{"compound": "alpha-cristobalite silicon dioxide", "method": "r2SCAN+rVV10", "net magnetic moment μ [μB per atom]": 0.00}
{"compound": "Sr₂Ca₂SnS₅", "space_group": "#5", "method": "DFT (r2SCAN)", "net magnetic moment μ [μB per atom]": 0.00}